DFT results

c-In2O3, Pt-on-In substitution, S6-symmetry In site, charge +2, N↑ − N↓ = 1 / hybrid DFT (HSE06) / Pt–O distance to the 2 nearest O neighbors: 1.95 Å / Pt–O stretching force constant for the 2 nearest O neighbors: 13.2 eV/Å² / Pt–O distance (3rd to 4th nearest O atoms): 2.01 Å / k_stretch(Pt–O) for the 3rd–4th nearest O: 9.7 eV/Å² / Pt–O distance (5th to 6th nearest O atoms): 2.03 Å / bond-stretching force constant k between Pt and its 5th through 6th closest O atoms: 10.4 eV/Å²